Simulation summary

monoclinic ScGa₂AlO₆ (space group Cm, No. 8) by DFT-LDA → G_VRH 74.61 GPa, Hill Young's modulus EH 195.8 GPa, isotropic Poisson ratio (VRH) 0.312, vL (polycrystal) 7.475 km/s, isotropic aggregate VS 3.908 km/s
orthorhombic B₅Sb₃As₂ (space group Imm2, No. 44) by PET-OMat-S (machine-learned potential) → G_VRH 90.73 GPa, Hill Young's modulus EH 211.7 GPa, isotropic Poisson ratio (VRH) 0.167, hardness (Vickers, empirical estimate) 13.70 GPa, vL (polycrystal) 6.304 km/s, isotropic aggregate VS 3.987 km/s
monoclinic HfVO₄ (space group P2₁, No. 4) by CHGNet 0.3.0 (machine-learned potential) (remark: doubtful: it relaxed to a cell whose proportions differ from the given one's by over 8%) → G_VRH 57.44 GPa, Hill Young's modulus EH 153.9 GPa, isotropic Poisson ratio (VRH) 0.340, vL (polycrystal) 5.766 km/s, isotropic aggregate VS 2.841 km/s, Debye temperature derived from elastic moduli 421.8 K
cubic CaNi₂Se₄ (space group Fd3̄m, No. 227) by MACE-MPA-0 (machine-learned potential) → G_VRH 9.68 GPa, Hill Young's modulus EH 27.56 GPa, elastic stiffness coefficient c11 63.33 GPa, elastic stiffness coefficient c12 59.28 GPa, elastic stiffness coefficient c44 23.44 GPa